Calculated properties

1. F-covered Nb(110) at a coverage of 26.1 F atoms/nm², starting from the clean surface, removal of one surface atom as NbF5(g), lateral cell area of 0.92 nm²: rev-vdW-DF2//r2SCAN+rVV10 (remark: not checked against measurements; a rebuilt layer, which a real surface needn't reach; an upper bound) removal energy (at the easiest site found, with any ligands taken from the surface) 0.88 eV
2. rearranged form of amorphous SiO2 with free OH, after adsorbing 4.1 HCl per nm², removal of one surface atom as H2O(g), 1.45 nm² cell: HSE06//r2SCAN+rVV10 (remark: not checked against measurements; a rebuilt layer, which a real surface needn't reach; an upper bound; one patch of a glass that a learned potential made) removal energy (at the easiest site found, with any ligands taken from the surface) 0.33 eV
3. diamond(100)-(2×1), with one H on each dimer atom, after adsorbing 7.9 O per nm², removal of one surface atom as C(g), lateral cell area of 1.01 nm²: r2SCAN+rVV10 (remark: not checked against measurements; an upper bound) removal energy (at the easiest site found, with any ligands taken from the surface) 10.16 eV
4. TiO2-terminated tetragonal SrTiO3(001), initially clean, with 5.0 HCl nm⁻² adsorbed, removal of one surface atom as H2O(g), lateral cell area of 1.21 nm²: rev-vdW-DF2//r2SCAN+rVV10 (remark: not checked against measurements; a rebuilt layer, which a real surface needn't reach; an upper bound) removal energy (at the easiest site found, with any ligands taken from the surface) 1.21 eV
5. initially clean ZrN(100) with 1.2 nm⁻² of N replaced, each by 3 Cl, removal of one surface atom as ZrCl(g), lateral cell area of 0.84 nm²: rev-vdW-DF2//r2SCAN+rVV10 (remark: not checked against measurements; an upper bound) removal energy (at the easiest site found, with any ligands taken from the surface) 8.62 eV
6. 4H-SiC(11-20) with 7.5 HBr nm⁻² adsorbed on the initially clean surface, removal of one surface atom as CBr4(g), lateral cell area of 1.07 nm²: r2SCAN+rVV10 (remark: not checked against measurements; an upper bound) removal energy (at the easiest site found, with any ligands taken from the surface) 11.23 eV
7. O-covered Ta(110) at a coverage of 6.5 O atoms/nm², starting from the clean surface, removal of one surface atom as TaO2(g), lateral cell area of 0.92 nm²: r2SCAN+rVV10 (remark: not checked against measurements; an upper bound) removal energy (at the easiest site found, with any ligands taken from the surface) 9.69 eV
8. H-terminated Si(110) (one H per top Si atom) with 4.8 H per nm² replaced by I, removal of one surface atom as SiI4(g), lateral cell area of 1.25 nm²: rev-vdW-DF2//r2SCAN+rVV10 (remark: not checked against measurements; an upper bound) removal energy (at the easiest site found, with any ligands taken from the surface) 5.62 eV
9. I-covered Au(100) at a coverage of 0.7 I atoms/nm², starting from the clean surface, removal of one surface atom as Au(g), lateral cell area of 1.34 nm²: rev-vdW-DF2//r2SCAN+rVV10 (remark: not checked against measurements; an upper bound) removal energy (at the easiest site found, with any ligands taken from the surface) 3.62 eV
10. initially bare W(110), after adsorbing 14.2 Br per nm², removal of one surface atom as WBr5(g), 0.85 nm² cell: r2SCAN+rVV10 (remark: not checked against measurements; a rebuilt layer, which a real surface needn't reach; an upper bound) removal energy (at the easiest site found, with any ligands taken from the surface) 0.37 eV
11. initially bare CoSi2(111), ending in a Si-Co-Si trilayer, after adsorbing 8.2 I per nm², removal of one surface atom as CoI3(g), 1.10 nm² cell: r2SCAN+rVV10 (remark: not checked against measurements; an upper bound) removal energy (at the easiest site found, with any ligands taken from the surface) 4.84 eV
12. fluorinated monoclinic HfO2(001), with 7.6 bridging F per nm², after adsorbing 3.8 HF per nm², removal of one surface atom as HfF4(g), 1.05 nm² cell: RPBE//r2SCAN+rVV10 (remark: not checked against measurements; an upper bound; the starting surface has a lower form) removal energy (at the easiest site found, with any ligands taken from the surface) 2.55 eV